We ran r²SCAN on Ga2Al4O9 (space group P3c1) and found that its shear modulus is 141 GPa and its Young's modulus is 356 GPa.
When CsS6Se12Sn9 (space group P-3m1, #164) is calculated with r²SCAN+rVV10, the shear modulus is 8 GPa and the Young's modulus is 21 GPa.
We ran r²SCAN on ScPt2In2 (space group Pmmn) and found that its shear modulus is 37 GPa and its Young's modulus is 101 GPa.
We ran r²SCAN on Hf2Si (space group I4/mcm, #140) and found that its shear modulus is 109 GPa and its Young's modulus is 263 GPa.